orthorhombic ZrTi5O2 in Imm2 by PBEsol (remark: doubtful: the cells may differ in a second way, such as a distortion that only some of them made, so their differences needn't come from the stated change) → bulk modulus 159 GPa